- half-Heusler LiAlGe: r²SCAN ratio of κ_L in the most conductive direction to that in the least conductive at 300 K (Boltzmann transport, r²SCAN) 1.00, lowest principal lattice thermal conductivity at 300 K from the phonon Boltzmann equation with r2SCAN force constants 18.07 W/m-K, mean relative phonon linewidth at 300 K (BTE, r2SCAN) 0.9 %, maximum directional lattice thermal conductivity at 300 K from the Boltzmann transport equation with r2SCAN 18.07 W/m-K, phonon mean free path at 50% cumulative lattice thermal conductivity at 300 K (BTE, r2SCAN) 130.9 nm, isotopically pure average lattice thermal conductivity at 300 K (r2SCAN, BTE) 19.06 W/m-K